Simulation summary

crystal  space group  system  functional  remark  result
gaseous W(NH2)Br4  -  -  ωB97X-D3(BJ)  -  magnitude of the dipole moment 2.20 D
amorphous In-Ga oxide (In:Ga = 2:1)  -  In atom (bonded to 5 O; 2.89 Å from the defect) at interstitial H (charge -1; as H on metal; nearest metals In at 1.8 Å, In at 1.9 Å, In at 2.9 Å, In at 3.0 Å and Ga at 3.7 Å)  DFT (r2SCAN)  such values missed their lab check, which had only other elements; a learned potential made the glass; usually not the lowest form at this charge; the sign means little, as η is near 1  nuclear quadrupole interaction constant C_Q(¹¹⁵In) -335 MHz; quadrupolar asymmetry parameter η_Q 0.92
Al(CH3CH(CH2)CH3)2(dmap) adsorbed on Al-terminated Ni2Al3(10-11)  -  dmap: 1-dimethylamino-2-propoxide  rev-vdW-DF2  this method missed its lab check  adsorption energy, with more negative values meaning stronger binding -2.00 eV; ΔE_f (vs. Al(s), CH4(g), H2O(g), NH3(g), H2(g)) 6.08 eV
a-InGaO (In:Ga = 1:2)  -  Ga atom (bonded to 5 O at 1.85 to 2.05 Å), non-defective cell, melt-quench realization 6  LAK on r²SCAN geometries  such values missed their lab check; a learned potential made the glass  C_Q (e²qQ/h) of ⁷¹Ga 13.3 MHz
bare Ta(110) surface  -  F atom (in FS; bonded to S) of reacted SF6 (split into FS (on Ta) and 5 × F (on Ta)), coverage 0.81 × 10¹⁴ cm⁻²  r²SCAN on r²SCAN+rVV10 geometries  other products may be lower  net Bader charge of the fluorine atom in the ground state -0.61 e; Bader charge on F in the core-hole state, including the charge of the hole -0.01 e; core-hole-induced increase in the adsorbate's Bader electron count (overestimates CT) 0.82
isolated Al atom adsorbed at the B-type ledge of Ir(111) (triangular microfacet geometry)  -  -  r²SCAN+rVV10  this method missed its lab check on barriers; the program warned about an electronic state  migration barrier on the upper terrace, by hopping 0.293 eV; diffusion barrier for hopping along the lower step edge 0.288 eV; downhill hopping barrier across the step, from the upper edge 0.299 eV; E_ES (hopping), descent saddle relative to terrace saddle 0.047 eV; downhill exchange barrier at the step, from the upper edge 0.674 eV; saddle-point energy for step descent by exchange relative to the terrace-diffusion saddle point 0.423 eV
bare Co(0001) surface  -  adsorbed product of the step W(CO)5* → W(CO)4* + CO* (earlier: W(CO)6 dissociates at its bond to CO), coverage 1.19 × 10¹⁴ cm⁻²  r²SCAN on r²SCAN+rVV10 geometries  the product may have lower forms  work function Φ of the adsorbate/substrate system 5.84 eV
InAlP2  P-4m2, #115  B_P  hybrid DFT (HSE06)  -  (0/−) charge transition level above the VBM 0.50 eV; (0/−) charge transition level below the CBM 1.77 eV; (−/2−) charge transition level above the VBM 1.01 eV; (−/2−) charge transition level below the CBM 1.26 eV
c-boron nitride  -  Mn_B, charge +1, spin 1/2, about D2d symmetry, nucleus: B with 4 N at 1.54 to 1.57 Å, 2.61 Å from the atom with the most spin, mean of 4 alike  hybrid DFT (HSE06)  -  boron-11 quadrupole coupling constant (QCC) 0.53 MHz; electric field gradient asymmetry parameter 0.69; Voronoi atomic spin population ρ 0.011 electrons; net s-electron spin within the atom's projector augmented-wave sphere 0.003 electrons; site-projected net spin of p character (PAW sphere) 0.008 electrons
aluminium arsenide (AlAs)  -  Ge_As, q = +1, S = 2/2, without phonon–carrier scattering, n_def = 1×10²⁰ cm⁻³  PBEsol (partly with r²SCAN force constants) + T-matrix and Boltzmann transport  the same calculation in r2SCAN missed its lab check on dopants that give free carriers; leaves out scattering by the defect's spin or reorientation; rough, as its electronic state depends on the k-points; sensitive to a small gap between the defect's levels  mean rate of pure mass-difference scattering of phonons by defects at 0.5 THz 1.9e-05 ns⁻¹; mean rate of pure mass-difference scattering of phonons by defects at 1 THz 0.00035 ns⁻¹; mean rate of pure mass-difference scattering of phonons by defects at 1.5 THz 0.0023 ns⁻¹; mean rate of pure mass-difference scattering of phonons by defects at 2 THz 0.014 ns⁻¹; mean rate of pure mass-difference scattering of phonons by defects at 3 THz 0.093 ns⁻¹; mean rate of pure mass-difference scattering of phonons by defects at 4 THz 0.10 ns⁻¹
InGaZnO4 (amorphous, low density, 5.24 g/cm³)  -  H atom (neighbours Zn at 1.68 Å (which has 3 O), Ga at 1.69 Å (4 O); nearest O at 2.33 and 2.41 Å) at an O vacancy with one H 2.5 Å away (charge 0; as H on metal; the missing O was bonded to 1 In, 1 Ga and 1 Zn; the metals nearest to the vacant site are In at 2.0 Å, Zn at 2.2 Å, In at 2.6 Å, Ga at 3.1 Å and Zn at 3.1 Å)  LAK on r²SCAN geometries  not checked against measurements; a learned potential made the glass; this form is never the stable one in HSE06  one-third of the trace of the ¹H hyperfine tensor 38.2 MHz; smallest-magnitude eigenvalue of the ¹H hyperfine matrix 36.2 MHz; middle eigenvalue of the ¹H hyperfine matrix (ordered by magnitude) 36.8 MHz; ¹H A-tensor principal value (largest by absolute value) 41.6 MHz
bare, unpassivated (110) GaAs  -  S atom (in SH; bonded to H, and to Ga of the surface) of the adsorbed product of the step H2S → SH* + H* (H2S dissociates at a bond to H), coverage 0.74 × 10¹⁴ cm⁻²  r²SCAN on r²SCAN+rVV10 geometries  the product may have lower forms  net Bader charge of the sulfur atom in the ground state -0.46 e; Bader charge on S in the core-hole state, including the charge of the hole -0.28 e; core-hole-induced increase in the adsorbate's Bader electron count (overestimates CT) 0.45
the aqueous conversion of [TaO(C5H7O2)2(OH)] (distorted octahedral, singlet, ligand bound by 4 carbonyl O) to [Ta(C5H7O2)2(OH)3] (capped octahedral, singlet, ligand bound by 4 carbonyl O)  -  balanced by liquid water; ligand, in any protonation state: acetylacetonate  r²SCAN-D4/SMD//B3LYP-D4 with no outer waters  not checked against measurements  ΔG⦵ at 25 °C 18.0 kJ mol⁻¹
beta-gallia  C2/m, #12  Zn_Ga-N_O pair, charge +3, spin 1/2, on the Ga site with 4 O at a mean 1.84 Å and the O site with 3 Ga at a mean 1.91 Å, about Cs symmetry, nucleus: N with 2 O at 1.36 Å, part of the defect and with the most spin  PBEsol on HSE06 geometries  -  ¹⁴N isotropic hyperfine coupling constant 23.8 MHz; ¹⁴N anisotropic hyperfine constant b (A∥ = a + 2b) 35.1 MHz; C_Q(¹⁴N) 4.54 MHz; Voronoi atomic spin population ρ 0.584 electrons
reaction Ru(Me-amd)2(CO)2* → Ru(CH3NC(CH3)NCH2)(Me-amd)(CO)2* + H* on Ru(10-15) precovered with 1.8 Me-amd per nm²  -  1.69 nm² cell, Me-amd: N,N'-dimethylacetamidinate  r²SCAN+rVV10//rev-vdW-DF2  the same calculation in rev-vdW-DF2 missed its lab check on clean surfaces' barriers; it binds differently on the clean surface  E_TS(covered) − E_TS(clean), both relative to the gas phase 1.58 eV
aqueous cleavage of the Al-O bond of Al(OH)2(H2O)-OSi(OH)3 (a cluster model of a silicate of Al) by water (helped by NH3)  -  microsolvated by 3 additional H2O, c(etchant) = 1 mol/L, bond hydrolysis  LC-ωPBE-D3(BJ)/SMD//B3LYP-D4  this method missed its lab check; the metal has fewer neighbors than in many solids, so may react far more easily than its film; the metal may hold too few waters; ωB97M-V's barriers on metals are below measured ones; forms with a further bridge, which can be much lower, were left out  overall free-energy barrier ΔG‡ (25 °C, largest climb from the reactants or any earlier minimum) 70.6 kJ mol⁻¹; log10 k (Eyring, per bond, k in s⁻¹, 25 °C, 1 M etchant) 0.4